Crystal  Symmetry  System  Functional  Remark  Distance from the Ir atom to its nearest neighbour, O (charge +2) [Å]  Displacement of the Ir atom from the lattice site (charge +2) [Å]  Distance from the Ir atom to its nearest neighbour, O (charge +1) [Å]  Displacement of the Ir atom from the lattice site (charge +1) [Å]  Distance from the Ir atom to its nearest neighbour, O (charge 0) [Å]  Displacement of the Ir atom from the lattice site (charge 0) [Å]
hafnon (HfSiO4)  -  Ir replacing Hf (Ir_Hf)  r²SCAN  this charge state isn't settled  1.97  0.23  2.01  0.22  2.00  0.46
hexagonal La2O3  P-3m1, trigonal  Ir replacing La (Ir_La)  DD-RSH-CAM  this charge state isn't settled  1.90  0.27  1.87  1.00  1.88  1.09